Formula, Space group, Functional, Result
Sr2RhTeO6, #12, r2SCAN, elastic constant C46 5.5 GPa
Cs4Np3Si4O17, C2/m, r2SCAN+U, shortest Si–O distance 1.62 angstrom; shortest Np–O distance 2.00 angstrom; shortest Cs–O distance 3.00 angstrom